Computed values

HfZr2TiN (space group P4/mmm, No. 123) by DFT (r2SCAN) → average Bader volume of Hf 21.3 Å^3, average Bader volume of Zr 18.9 Å^3, average Bader volume of Ti 19.0 Å^3, average Bader volume of N 12.3 Å^3